{"compound": "diamond cubic Si", "space_group": "Fd-3m", "system": "Cd on Si's site, charge +1, spin 3/2, about Td symmetry, nucleus: Cd with 4 Si at 2.58 Å, part of the defect and with the most spin", "method": "PBEsol on HSE06 geometries", "net spin on the atom (in its Voronoi cell) [electrons]": 0.270}